Computed values

crystal & space group & case & theory & remark & smallest-magnitude principal value of the ⁷⁷Se hyperfine tensor [MHz] & principal ⁷⁷Se hyperfine coupling constant (second largest in magnitude) [MHz] & largest-magnitude principal Se-77 HFCC [MHz] \\
\hline
diamond cubic Si & Fd$\bar{3}$m, #227 & complex formed by substitutional Sb and substitutional Se (Sb$_{Si}$–Se$_{Si}$), charge 0, spin 1/2, about C3v symmetry, nucleus: Se with 3 Si at 2.42 Å, part of the defect, 2.42 Å from the atom with the most spin & DFT-HSE06 & probably depends on the cell's size; the isotropic part lacks core polarization; in a test radical the isotropic part was over 25% off the all-electron value & 789 & 789 & 846 \\